Computed values

At the GGA-PBEsol level, the Σ13 (320)[001] symmetric tilt grain boundary in fluorite CoSi2 (remark: not checked against measurements; may include another fault beside the boundary; a lower structure may exist; may depend on the cell's size) shows a σGB (grain boundary energy) of 0.995 J/m^2.

According to HSE06 (partly with r²SCAN force constants) + T-matrix and Boltzmann transport, O on N's site in wurtzite InN in P63mc (charge +1, no free-carrier scattering, 1e20 defects/cm³, averaged over directions) (remark: the same calculation in r2SCAN missed its lab check on dopants that give free carriers; the defect's scattering is probably a little low) has a phonon heat conductivity at a temperature of 200 K of 169 W/mK, a phonon heat conductivity at a temperature of 400 K of 76.9 W/mK and a phonon heat conductivity at a temperature of 600 K of 48.5 W/mK.

At the LDA + Kubo-Greenwood on PBEsol geometries level, silicon atoms randomly occupying titanium lattice sites in TiC (titanium carbide) in No. 225 (concentration 12% on the titanium sublattice, 5.8 per 100 sites overall, frozen ions, orientationally averaged) (remark: not checked against measurements; the extrapolation to zero broadening is over 20% unsure; may be somewhat high, as the method gives the perfect crystal a resistivity too; functionals differ widely on it) shows a residual (zero-temperature) resistivity of 33.8 μΩ·cm and a residual resistivity per unit defect concentration of 5.9 μΩ cm per % of sites.

At the ωB97M-V/C-PCM//B3LYP-D4 level, Si–Si bond oxidation in Si(SiH3)F2-SiH3 (Si cluster model) by aqueous HO2⁻ (3 more waters included explicitly, 1 mol dm⁻³ etchant, oxidation proceeds stepwise) (remark: this method missed its lab check; the change with temperature is unreliable) shows a lg(k/s⁻¹) per bond from Eyring theory at 80 °C and c(etchant) = 1 mol/L of 8.2.